{"formula": "tetragonal RhPdZnAl", "sg": "P4mm", "xc": "r2SCAN", "cell volume per atom [Å^3/atom]": 13.6}
{"formula": "trigonal Hg6Se5Te", "sg": "P3m1", "xc": "r2SCAN", "cell volume per atom [Å^3/atom]": 30.6}
{"formula": "tetragonal Pd5ZnAs", "sg": "P4/mmm", "xc": "HSE06", "cell volume per atom [Å^3/atom]": 15.4}
{"formula": "triclinic GaTeH", "sg": "P-1", "xc": "rVV10", "cell volume per atom [Å^3/atom]": 25.4}